Calculated properties

Crystal  Space group  Method  Density of states N(E) averaged over approximately EF ± 0.2 eV [states/eV per atom]  Mean Fermi speed [10⁵ m/s]
MgLaYAl  F-43m  DFT-HSE06  0.390  4.787